Simulation summary

When a Ga atom (bonded to 4 O; 3.89 Å from the defect) at interstitial H (charge -1; as H on metal; nearest metals Ga at 1.6 Å, Zn at 2.1 Å, In at 2.8 Å, Zn at 3.0 Å and Zn at 3.2 Å) in amorphous In-Ga-Zn-O (In:Ga:Zn = 1:2:1) is calculated with r2SCAN meta-GGA (remark: such values missed their lab check; a learned potential made the glass; usually not the lowest form at this charge), the quadrupole coupling C_Q of ⁷¹Ga is -19.4 MHz and the field-gradient asymmetry η is 0.52.
When the reaction H2S(g) → S(surface) + H2(g) on S-adsorbed TiN(100) (θ = 8.4 S/nm², initially adsorbate-free surface) (A = 0.71 nm² per surface cell) is calculated with r2SCAN+rVV10 (remark: not checked against measurements; a rebuilt layer, which a real surface needn't reach; the slab may be too thin), the mean reaction energy (from zero up to this coverage) is -0.59 eV.
When an intermediate of the gas-phase ligand exchange NbH3Cp2 + Al(CH3)3 → NbH3(CH3)Cp + Al(CH3)2Cp (singlet, with both the reactant and the product bonds) is calculated with ωB97X-D3(BJ), the Al-C distance (bond that the reaction forms) is 2.08 Å and the Al-C Mayer bond order (bond that the reaction forms) is 0.87.
When La-doped Pbcn HfO2 (6.25 cat.% La) with compensating O vacancies on 1.56% of O sites (in-plane cell vectors of the polar phase's (001) plane scaled by -3% biaxial strain, own orientation of lowest energy, one special quasi-random Hf30La2O63 cell) is calculated with r2SCAN meta-GGA (remark: not checked against measurements), the energy relative to the polar Pca21 film is -23.6 meV per formula unit.
We ran r2SCAN molecular dynamics on one impact of a neutral 5 eV F atom on substrate-free single-layer h-BN (incident along the normal, aimed at a point 0.1 Å from the highest B atom, on a line that passes 0.10 Å from B at the top and 1.38 Å from N at the top, slab at 0 K, at the moment of the greatest force on the projectile) (remark: one trajectory, not a mean) and found that its force on the projectile is 31.0 eV/Å, its distance from the projectile to the nearest B atom is 1.07 Å, its depth of the projectile (below the host's highest atom, negative above it) is -1.26 Å and its kinetic energy of the projectile is 0.85 eV.
We ran r2SCAN on HSE06 geometries on a Ge–Cu defect pair (Ge_Si–Cu_i) in silicon (charge 0, spin 1/2, about C2v symmetry, nucleus: Si with 4 Si at 2.36 to 2.39 Å and 1 Cu at 2.71 Å, 2.71 Å from the atom with the most spin) (remark: probably depends on the cell's size; the isotropic part lacks core polarization) and found that its isotropic ²⁹Si hyperfine coupling a is -24.0 MHz and its axial ²⁹Si hyperfine coupling b (A∥ = a + 2b) is -0.35 MHz.
We ran RPBE ΔSCF on r2SCAN+rVV10 geometries on a surface Mo atom (bonded to 10 Mo, and to O and Ti of the adsorbate; 0.1 Å above the adsorbate-free surface's top heavy atom; one of 2 alike) beside intact adsorbed Ti(OMe)4 on bare Mo(110) (coverage 0.89 per nm²) (remark: its lab check passed, but had no case like this) and found that its core-level Mo 3d5/2 binding energy (from the Fermi level, calibrated to one measured line) is 227.79 eV and its core-level Mo 3d5/2 binding-energy shift (relative to the substrate's own line) is -0.11 eV.
We ran r2SCAN ΔSCF on r2SCAN+rVV10 geometries on a surface O atom (bonded to H and 2 La, and to In of the adsorbate; donating an H bond to O; 0.2 Å above the adsorbate-free surface's top heavy atom) beside the adsorbed product of the step O-H* + InMe3 → O-InMe2* + CH4 on hydroxylated hexagonal La2O3(0001) (10.0 OH/nm²) (coverage 0.83 × 10¹⁴ cm⁻²) (remark: its lab check passed, but had no case like this; one of several forms of this termination; the surface is metastable, as it has a lower form; the product may have lower forms; a little less sure, as it converged slowly) and found that its core-level O 1s binding energy (from the vacuum level of the adsorbate-free surface, calibrated to one measured line) is 534.42 eV.
We ran PBEsol ΔSCF on HSE06 geometries on an O atom (bonded to 1 Al at 1.77 Å and 2 Zr at 1.96 to 2.62 Å; 1.5 Å from the defect's centre; 0.3 Å into the amorphous ZrO2 from the interface) at an O vacancy (charge +2; 1.1 Å into the amorphous Al2O3 from the interface) in a stack of amorphous ZrO2 on amorphous Al2O3 (remark: atoms' shifts narrowly missed their lab check; one small model of the interface) and found that its core-level O 1s binding-energy shift (relative to the same atom without the defect) is 1.21 eV, its initial-state part of the O 1s shift (relative to the same atom without the defect) is 0.87 eV and its final-state (screening) part of the O 1s shift (relative to the same atom without the defect) is 0.34 eV.
When an O atom (neighbours Zn at 2.02 Å (which has 4 O), Zn at 2.08 Å (4 O), In at 2.13 Å (5 O), In at 2.44 Å (6 O), In at 2.45 Å (5 O); 2.45 Å from the defect) at interstitial H (charge -1; as H on metal; nearest metals In at 1.9 Å, In at 1.9 Å, Zn at 2.3 Å, In at 2.7 Å and Ga at 3.3 Å) in amorphous In-Ga-Zn-O (In:Ga:Zn = 3:2:1) is calculated with r2SCAN meta-GGA (remark: not checked against measurements; a learned potential made the glass; usually not the lowest form at this charge; without the cell's charged background, about 0.2 eV higher per unit of positive charge; with the core hole its sign may differ), the initial-state O 1s binding-energy shift (relative to its element's mean in the defect-free film) is -0.30 eV and the initial-state O 1s binding-energy shift (relative to the same atom without the defect) is -0.20 eV.
When gaseous InCl3(PH3) (name: trichloro(phosphine)indium) is calculated with binary-encounter-Bethe (BEB) theory on G0W0 levels//ωB97X-D3(BJ) (remark: not checked against measurements), the electron energy at the peak of the ionization cross section is 68 eV.
When a Mn-on-Si substitution (Mn_Si) in zirconium disilicide (Cmcm) (most favorable crystallographically distinct site, rich conditions limited only by the pure elements or spontaneous vacancies, no other intermetallics or compounds included) is calculated with r2SCAN meta-GGA (remark: not checked against measurements), the solution energy (Zr-rich, Mn from bulk Mn) is -0.17 eV and the solution energy (Si-rich, Mn from bulk Mn) is 0.62 eV.
When the initial complex formed between Zr(NH2)2Cl2 and NH3 in the gas phase before protolytic cleavage to Zr(NH2)3Cl and HCl (singlet spin state) is calculated with ωB97X-D3(BJ), the entropy at 298 K and 1 bar relative to the separated reactants is -143.9 J/(mol K) and the total Hirshfeld charge on the first reactant's atoms is -0.24 e.
We ran rev-vdW-DF2 on CH3CH(CH3)NCCH3(a) → CH3C(CH3)NCCH3(a) + H(a) on the Al-terminated (100) face of NiAl and found that its C-H distance in the transition state (breaking bond) is 1.59 Å, its magnitude of the transition state's imaginary frequency (rigid slab) is 546 cm-1, its net Bader charge on the adsorbate in the transition state is -2.13 e and its zero-point correction to the forward barrier is -0.14 eV.
When an Ag-on-Si substitution (Ag_Si) in zinc blende SiGe (F-43m) (an ordered alloy, charge 0, spin 1/2, about Cs symmetry, nucleus: Si with 4 Ge at 2.36 to 2.40 Å, 4.78 Å from the atom with the most spin) is calculated with PBEsol on HSE06 geometries (remark: not the lowest state that a search found; not HSE06's ground state; may be spin-contaminated; sensitive to the k-mesh), the net spin on the atom (in its Voronoi cell) is -0.004 electrons.
We ran r2SCAN with HSE06 band edges on a Rh-on-Ga substitution (Rh_Ga) in gallium phosphide (remark: such peaks were too low in GaN) and found that its emission peak if radiative (hole capture at charge -1) is 1.12 eV.
When the (354) surface of cobalt (Fm-3m) (stepped surface with (111) terraces, unreconstructed) is calculated with RPBE on rescaled PBEsol geometries (remark: not checked against measurements), the surface energy is 2.07 J/m². Measurements on Co (Fm-3m) find a mean surface energy of 2.282 J/m² (high temperature, near melting point).
We ran B3LYP-D4/C-PCM with no outer waters on the aqueous [LaBr(H2O)7]²⁺ ion (SAPR coordination, 2S+1 = 1) and found that its bond length from La to Br is 3.122 Å, its shortest bond length from La to water is 2.612 Å and its longest bond length from La to water is 2.642 Å.
We ran r2SCAN + T-matrix on substitutional Na (Na_C) in diamond (carbon) (neutral defect with 3 unpaired electrons) (remark: not checked against measurements; leaves out scattering by the defect's spin or reorientation; rough, as a distortion around the defect is nearly unstable) and found that its lowest resonant phonon-scattering frequency (sharp or broad, from the scattering phase shifts) is 3.0 THz.
When a Ga atom (bonded to 3 N at 1.96 to 2.00 Å; 1.9 Å from the defect's centre; 0.9 Å into the Al0.25Ga0.75N from the interface at the N face (000-1) of GaN) at an N vacancy (charge 0; spin moment 1 μB; 1.6 Å into the Al0.25Ga0.75N from the interface at the N face (000-1) of GaN) in a stack of pseudomorphic Al0.25Ga0.75N layer on a GaN(0001) substrate is calculated with HSE06 hybrid DFT (remark: one small model of the interface; the alloy is an ordered stand-in), the intrinsic-atomic-orbital (IAO) charge of Ga (ground state) is 0.60 e.
When a Ca–Sc defect pair (Ca_Ga–Sc_Ga) in gallium nitride (charge +1, spin 1, about Cs symmetry, nucleus: N with 3 Ga at 1.96 to 1.99 Å and 1 Ca at 2.25 Å, with the most spin, mean of 2 alike) is calculated with PBEsol on HSE06 geometries, the isotropic ¹⁴N hyperfine coupling a is 5.92 MHz, the axial ¹⁴N hyperfine coupling b (A∥ = a + 2b) is 8.92 MHz, the quadrupole coupling eQVzz/h of ¹⁴N is 0.49 MHz and the net spin on the atom (in its Voronoi cell) is 0.391 electrons.
We ran ωB97M-V//ωB97X-D3(BJ) on the gas-phase dissociation ScCl3(NMe3)⁻ → ScCl2(NMe3) + Cl⁻ (remark: not checked against measurements) and found that its dissociation energy at 0 K is 2.31 eV.
We ran optB88-vdW//rev-vdW-DF2 on the reaction Rh(hfac)(CO)2* + H* → Rh(CO)2* + Hhfac* on Rh(211) (Hhfac: hexafluoroacetylacetone (enol), hfac: hexafluoroacetylacetonate) (remark: the same calculation in rev-vdW-DF2 missed its lab check; only an estimate, as no saddle converged) and found that its activation barrier from the separately adsorbed reactants is 1.00 eV.
We ran LAK on r2SCAN geometries on a Ga atom (bonded to 6 O; 3.75 Å from the defect) at an O vacancy holding two H (charge +2; as one H on metal and a hydroxyl; the missing O was bonded to 2 Ga and 1 Zn; nearest metals Ga at 1.9 Å, Ga at 1.9 Å, Ga at 2.9 Å, Zn at 3.0 Å and Zn at 3.3 Å) in a-Ga-Zn-O (cation ratio Ga:Zn = 1:2) (remark: such values missed their lab check; a learned potential made the glass) and found that its quadrupole coupling C_Q of ⁷¹Ga is -27.4 MHz.